Calculated properties

the O-site N dopant in amorphous InGaZnO (In/Ga/Zn = 2/2/1) was studied in DD-PBE0 (remark: a learned potential made the glass; not checked against measurements, and a related check on crystals missed; a single hole may be bound too weakly), where its standard deviation of the (+1/0) charge transition level over sites equals 0.39 eV, its standard deviation of the (0/-1) charge transition level over sites equals 0.34 eV, its intersite standard deviation of the height of the (+1/0) level above the top of the valence band equals 0.38 eV and its intersite standard deviation of the height of the (0/-1) level above the top of the valence band equals 0.38 eV.
a doubly H-occupied O vacancy in amorphous indium gallium zinc oxide (In:Ga:Zn = 2:1:3) was studied in HISS (remark: a learned potential made the glass; not checked against measurements), where its standard deviation of the (+2/0) charge transition level over sites equals 0.20 eV and its standard deviation of the (+2/0) charge transition level over sites, after any downhill hop in each charge state equals 0.20 eV.
Within HSE06 (relaxed in HSE06), interstitial O in amorphous In-Ga-Zn oxide (In:Ga:Zn = 3:1:2) (remark: a learned potential made the glass; not checked against measurements, and a related check on crystals missed) is found to have a standard deviation of the (0/-2) charge transition level over sites of 0.16 eV, a standard deviation of the (0/-1) charge transition level over sites of 0.30 eV, a standard deviation of the (-1/-2) charge transition level over sites of 0.23 eV, an intersite standard deviation of the height of the (0/-2) level above the top of the valence band of 0.17 eV, an intersite standard deviation of the height of the (0/-1) level above the top of the valence band of 0.30 eV and an intersite standard deviation of the height of the (-1/-2) level above the top of the valence band of 0.25 eV.
the O-site Cl dopant in amorphous InGaZnO (In/Ga/Zn = 2/1/1) was studied in DFT-r2SCAN (remark: a learned potential made the glass; not checked against measurements; some of its traps are shallow in r2SCAN, and may ionise in a larger cell), where its standard deviation of the (+1/-1) charge transition level over sites equals 0.34 eV.
Within DD-PBE0, an O vacancy occupied by two H in amorphous In-Ga oxide with In:Ga = 2:1 (remark: a learned potential made the glass; not checked against measurements) is found to have a standard deviation of the (+2/0) charge transition level over sites of 0.16 eV and a standard deviation of the (+2/0) charge transition level over sites, after any downhill hop in each charge state of 0.19 eV.
Within DD-PBE0, an O vacancy with one H inside, in amorphous GaZnO (cation ratio Ga:Zn = 1:1) (remark: a learned potential made the glass; not checked against measurements; some of its traps are shallow in r2SCAN, and may ionise in a larger cell) is found to have a standard deviation of the (+1/-1) charge transition level over sites of 0.27 eV and a standard deviation of the (+1/-1) charge transition level over sites, after any downhill hop in each charge state of 0.27 eV.
Within HSE06 (relaxed in HSE06), H at an interstitial site in amorphous In-Ga-Zn oxide (In:Ga:Zn = 1:3:6 at. ratio) (remark: a learned potential made the glass; not checked against measurements; the RPA puts such levels lower in energy; some of its traps are shallow in r2SCAN, and may ionise in a larger cell) is found to have a standard deviation of the (+1/-1) charge transition level over sites of 0.21 eV and a standard deviation of the (+1/-1) charge transition level over sites, after any downhill hop in each charge state of 0.21 eV.
Within DFT-r2SCAN, N on O's site in amorphous In-Ga-Zn oxide (In:Ga:Zn = 5:1:3) (remark: a learned potential made the glass; not checked against measurements, and a related check on crystals missed; a single hole may be bound too weakly) is found to have a standard deviation of the (+1/0) charge transition level over sites of 0.29 eV, a standard deviation of the (0/-1) charge transition level over sites of 0.42 eV, an intersite standard deviation of the height of the (+1/0) level above the top of the valence band of 0.24 eV and an intersite standard deviation of the height of the (0/-1) level above the top of the valence band of 0.42 eV.
an O vacancy in amorphous In-Ga-Zn oxide (In:Ga:Zn = 3:1:1) was studied in HISS (remark: a learned potential made the glass; not checked against measurements; leaves out sites that trap nothing; some of its traps are shallow in r2SCAN, and may ionise in a larger cell), where its standard deviation of the (+2/0) charge transition level over sites equals 0.39 eV, its standard deviation of the (+2/0) charge transition level over sites, after any downhill hop in each charge state equals 0.35 eV and its σ_sites of the +2/0 transition level, both charges at a single site equals 0.40 eV.
Within DFT-r2SCAN, interstitial H in amorphous In-Ga oxide (In:Ga = 1:1) (remark: a learned potential made the glass; not checked against measurements; the RPA puts such levels lower in energy; some of its traps are shallow in r2SCAN, and may ionise in a larger cell) is found to have a standard deviation of the (+1/-1) charge transition level over sites of 0.17 eV and a standard deviation of the (+1/-1) charge transition level over sites, after any downhill hop in each charge state of 0.16 eV.
Within HSE06 (relaxed in HSE06), the Cl_O defect in amorphous InGaZnO4 with a low mass density of 5.24 g cm⁻³ (remark: a learned potential made the glass; not checked against measurements; some of its traps are shallow in r2SCAN, and may ionise in a larger cell) is found to have a standard deviation of the (+1/-1) charge transition level over sites of 0.22 eV.
Within DD-PBE0, interstitial O in amorphous In-Zn-O with an In/Zn atomic ratio of 1/5 (remark: a learned potential made the glass; not checked against measurements, and a related check on crystals missed) is found to have a standard deviation of the (0/-2) charge transition level over sites of 0.23 eV and an intersite standard deviation of the height of the (0/-2) level above the top of the valence band of 0.18 eV.
F on O's site in amorphous In-Ga oxide (In:Ga = 1:2) was studied in DD-PBE0 (remark: a learned potential made the glass; not checked against measurements; some sites trap no further electrons; some of its traps are shallow in r2SCAN, and may ionise in a larger cell), where its standard deviation of the (+1/-1) charge transition level over sites equals 0.33 eV.
one H atom captured in an O vacancy in a-InSnZnO_x (In:Sn:Zn = 3:1:2) was studied in DFT-HSE06 (remark: a learned potential made the glass; not checked against measurements; the RPA puts such levels lower in energy; some of its traps are shallow in r2SCAN, and may ionise in a larger cell), where its standard deviation of the (+1/-1) charge transition level over sites equals 0.36 eV and its standard deviation of the (+1/-1) charge transition level over sites, after any downhill hop in each charge state equals 0.33 eV.
O vacancy in amorphous In–Ga–Zn–O with a cation ratio In:Ga:Zn of 10:1:1 was studied in DFT-HSE06 (remark: a learned potential made the glass; not checked against measurements; the RPA puts such levels lower in energy; leaves out sites that trap nothing; some of its traps are shallow in r2SCAN, and may ionise in a larger cell), where its standard deviation of the (+2/0) charge transition level over sites equals 0.42 eV, its standard deviation of the (+2/0) charge transition level over sites, after any downhill hop in each charge state equals 0.32 eV and its σ_sites of the +2/0 transition level, both charges at a single site equals 0.34 eV.
Within HISS, interstitial H in amorphous Ga-Zn-O with an Ga/Zn atomic ratio of 1/2 (remark: a learned potential made the glass; not checked against measurements) is found to have a σ[ε(+1/-1)] over sites (q = -1: hydride only) of 0.18 eV.